Computed values

r2SCAN+rVV10 predicts that H$_2$O/θ-TaN(0001), bare Ta termination (associative (non-dissociative) adsorption at 1.12 nm⁻²) (remark: the surface is metastable, as it has a lower form; at best metastable, as a reacted form is lower in r2SCAN+rVV10) has a surface preparation energy (distortion to the adsorption geometry) of 0.08 eV, an adsorbate distortion energy of 0.02 eV, an interaction energy of adsorbate and substrate frozen in their adsorbed geometries of -1.03 eV, an E$_{ads}$,nl (nonlocal dispersion part of the adsorption energy) of -0.15 eV, a ΔZPE_ads of 0.07 eV and a highest-frequency harmonic mode of the adsorbate of 3720 cm^-1. PBEsol predicts that a pseudomorphic Fe film on Au(111) (remark: the same calculation in r2SCAN+rVV10 missed its lab check on wetting) has a ΔE per atom for adding monolayer 1 from unstrained bulk metal (< 0 for wetting) of 1.23 eV, a ΔE per atom for adding monolayer 2 from unstrained bulk metal of 0.09 eV, a ΔE per atom for adding monolayer 3 from unstrained bulk metal of 0.58 eV, an excess surface energy of the monolayer-covered substrate over the bare substrate, bulk-metal reference of 2.74 J/m², a first-layer binding energy per atom with respect to isolated gas-phase atoms (positive if bound) of 4.42 eV and an energy per atom for the first ML to go subsurface, under the outermost substrate layer of -0.72 eV. a collision-limit estimate on r2SCAN-D4//PBE0-D3(BJ) predicts that the gas-phase reaction Ta(NEt2)5 → Ta(NEt2)4 + NEt2 (remark: not checked against measurements) has an upper limit of log10 k∞ (k∞ in s⁻¹) at 200 °C of -4.4, an upper limit of log10 k∞ (k∞ in s⁻¹) at 300 °C of 0.1 and an upper limit of log10 k∞ (k∞ in s⁻¹) at 400 °C of 3.3. optB88-vdW//PBE0-D3(BJ) predicts that the gas-phase reaction CH2F2 → CHF2 + H (remark: not checked against measurements) has a molar reaction enthalpy at 298 K of 411.5 kJ/mol. ωB97M-V//ωB97X-D3(BJ) predicts that the gas-phase ion-pair formation e⁻ + TiCl3(NMe2) → TiCl3⁻ + NMe2⁺ + e⁻ (remark: not checked against measurements; a ground state's spin is unsure; the ion is taken intact, though it has a lower isomer) has a minimum energy thermochemically required for the reaction at 0 K of 9.53 eV. transition-state theory on HSE06-D3(BJ)//r2SCAN+rVV10 predicts that (dimethylamino)trimethylsilane adsorbed on (001)-oriented monoclinic HfO$_2$ with an aminated surface of 3.8 NH$_2$ bridges and 3.8 OH bridges per nm² (1.06 nm² surface unit cell, gas-phase pressure of 10 Pa) (remark: not checked against measurements; the slab has a lower form) has a log10 of the fractional coverage of physisorbed or chemisorbed intact molecules in equilibrium with the gas at 250 °C, not counting reactions of -5.9. LAK ΔSCF on r2SCAN geometries gives a hydroxyl's O at interstitial H (charge -1; with two electrons trapped on metals) in amorphous multicomponent oxide with In, Ga and Zn cations in a mole ratio of 3:1:1 (remark: a learned potential made the glass; most sites may ionize in a larger cell; most sites include a lasting rearrangement of the glass; most sites are probably less stable than at charge +1) an O 1s binding energy shift scatter (1σ, 15 sites) of 0.38 eV. ωB97M-V//ωB97X-D3(BJ) predicts that gaseous Co(CO)(NO)(PF3) (name: carbonyl(nitrosyl)(trifluorophosphine)cobalt) (remark: spin-contaminated) has a Co 3d contribution to the hole orbital after ionisation without geometry relaxation of 55 %, a N 2p contribution to the hole orbital after ionisation without geometry relaxation of 19 %, an O 2p contribution to the hole orbital after ionisation without geometry relaxation of 15 % and a √⟨r²⟩ of the orbital emptied upon vertical ionization of 1.5 Å. ωB97M-V//ωB97X-D3(BJ) gives the gas-phase ion-pair formation e⁻ + C6F5 → C6F4⁺ (SMILES Fc1c#cc(F)c(F)c1F) + F⁻ + e⁻ (parent molecule: pentafluorophenyl radical) (remark: not checked against measurements) a minimum energy thermochemically required for the reaction at 0 K of 10.34 eV. HSE06-D3(BJ)//r2SCAN+rVV10 gives the reaction SiH2Cl2(g) → SiH2Cl* + Cl* (dissociative adsorption) at the two atoms of one dimer (bare Ge and bare Ge) on Ge(001)-(2×1):H surface, apart from the reacting sites (2.56 nm² surface cell) (remark: not checked against measurements) an E$_{ads}$ before reaction (negative = bound) of -0.58 eV and a reaction energy with the separated reactants as the zero of energy, to the product of -1.78 eV. transition-state theory on rev-vdW-DF2//r2SCAN+rVV10 predicts that the reaction O-H* + MoCl5 → O-MoCl4* + HCl at a full inhibitor layer of ethanol (bound by EtOH + OH* → C2H5O* + H2O; 5.4 per nm²) on amorphous Al2O3 with 7.2 OH per nm² (1.11 nm² cell, gas at 10 Pa) (remark: not checked against measurements; from a constrained structure, not a true saddle; one patch of a glass that a learned potential made; the slab has a lower form; with estimated vibrations) has a common logarithm of the forward reaction rate coefficient (per second, from the adsorbed state) at 400 °C of -1.6. scalar-relativistic r2SCAN gives an isolated neutral Rh–Te atom pair (lowest electronic state found, head-on collision, vs. center-of-mass energy) (remark: not checked against measurements) an apsis of the collision at 1000 eV of 0.715 Å and an apsis of the collision at 3000 eV of 0.516 Å. B2GP-PLYP-D3(BJ)//ωB97X-D3(BJ) gives the gas-phase dissociative electron attachment e⁻ + C2F5CH=CH2 → CH2CHCF2 + CF3⁻ (parent molecule: 3,3,4,4,4-pentafluoro-1-butene) (remark: not checked against measurements) a minimum energy thermochemically required for the reaction at 0 K of 1.85 eV. HSE06 predicts that a vacancy of In in InGaZnO4 (space group P2/m) (Ga and Zn ordered in rows, charge -1, spin 1, on the In site with 6 O at a mean 2.19 Å, about C2h symmetry, nucleus: In with 6 O at 2.12 to 2.28 Å, 3.98 Å from the atom with the most spin, mean of 2 alike) (remark: this charge is never the stable one; the isotropic part lacks core polarization) has a smallest-magnitude principal value of the ¹¹⁵In hyperfine tensor of -2.75 MHz, a ¹¹⁵In A-tensor principal component (middle in magnitude) of -2.89 MHz and a largest-magnitude principal component of the indium-115 hyperfine interaction of -3.22 MHz. r2SCAN-D4/SMD//B3LYP-D4 with no outer waters gives the aqueous conversion of [Sn(NH3)3(H2O)2]²⁺ (roughly square pyramidal, singlet) to [Sn(NH3)3(H2O)]²⁺ (seesaw, singlet) (reaction balanced with liquid water) (remark: not checked against measurements) a standard free energy change ΔG° at 25 °C of -4.7 kJ/mol. PBEsol predicts that polar orthorhombic (Pca21) HfO2 with Pr on 6.25% of the cation sites and compensating vacancies on 1.56% of the O sites (stress-free, one quasi-random Hf30Pr2O63 cell, single domain, axis 1 the long one and 3 along the polarization as counted from fluorite) (remark: not checked against measurements) has a stiffness coefficient C11 of 357 GPa, a stiffness coefficient C22 of 367 GPa, a stiffness coefficient C33 of 364 GPa, a stiffness coefficient C23 of 124 GPa, a stiffness coefficient C13 of 112 GPa and a stiffness coefficient C12 of 141 GPa.